DFT results

According to transition-state theory on r2SCAN+rVV10, the reaction O-H* + HfCp2Me2 → O-Hf(C5H5)2Me* + CH4 (HfCp2Me2 = bis(cyclopentadienyl)dimethylhafnium) on non-crystalline HfO$_{2}$ with 6.7 surface OH groups per square nanometer (1.19 nm² cell, gas at 10 Pa) (remark: this method missed its lab check on sticking probabilities; one patch of a glass that a learned potential made) has a k$_{B}$ T² d ln k/dT for the reaction from the adsorbed state at 250 °C of 0.71 eV, a log10 of the attempt frequency for reaction from the adsorbed state in s⁻¹ at 250 °C of 11.3, a log10 of the first-order rate constant for reaction of the adsorbed species, in s⁻¹, at 250 °C of 4.4, a log10(k_−1/s⁻¹) for the reverse step at 250 °C of -10.9 and a log10 of the probability of reaction per gas-surface collision at 250 °C of -2.7.
According to rev-vdW-DF2, the band of the bend of OH bonded to Si (the 2nd highest in wavenumber of 3 such; one mode per cell) at the reacting site after the step O-H* + HfCp(NMe2)3 → O-Hf(C5H5)(NMe2)2* + HNMe2 on α-cristobalite SiO$_{2}$(101) slab bearing 4.9 single silanols (≡Si-OH) per square nanometer of surface (1.6 nm² cell) (remark: such values missed their lab check in r2SCAN+rVV10; the product may have lower forms) has a harmonic wavenumber of 1035 1/cm.